Calculated properties

A two-dimensional (2D) nanosheet of TiBi (P4/nmm) (1 ML) was studied in r²SCAN+D3(BJ), where its D(E) averaged from about 0.2 eV below to about 0.2 eV above E_F equals 0.694 states/eV per atom.

Within DFT-LDA, a two-dimensional (2D) nanosheet of Fe2Ga2S5 (P-3m1) (1 ML) (remark: not the ground state) is found to have a D(E) averaged from about 0.2 eV below to about 0.2 eV above E_F of 0.913 states/eV per atom, a spin polarization near the Fermi level of -64.09 % and a largest atomic spin magnetic moment of 3.050 μ_B.